According to DFT (r2SCAN), Ru substituting for Al at the Σ11 (113)[1-10] symmetric tilt grain boundary in L12 Al3Sc (0.9 solute atoms per nm²) (remark: the solute's site lies off the boundary plane) has a shortest Ru-Al distance of 2.68 Å, a shortest Ru-Sc distance of 2.90 Å, a Bader charge of the Ru solute of -2.55 e and an expansion normal to the boundary, relative to the clean one of -0.02 Å.